DFT results

At the r²SCAN+U level, VO2 (space group #2) shows a Pugh's ductility index (B/G) of 2.01, a speed of sound (longitudinal) of 7.25 km/s, a v_t of 3.96 km/s, a mean sound speed of 4.42 km/s, a Θ_D of 589 K and a glass limit of κ_lat of 1.7 W m⁻¹ K⁻¹. Measurements on VO2 (phase not stated) find a Debye temperature of 750 K (150 to 300 K, calorimetric, heat capacity).